Calculated properties

hybrid DFT (HSE06) gives MgCd2Zn3S6 [Cm] a density ρ of 3.978 g/cc, a mean nearest-neighbor separation of 2.389 Å, a lattice parameter a of 13.25 Å, a b lattice parameter of 3.966 Å, a c of 11.23 Å and a lattice angle β of the conventional cell of 115.5 deg.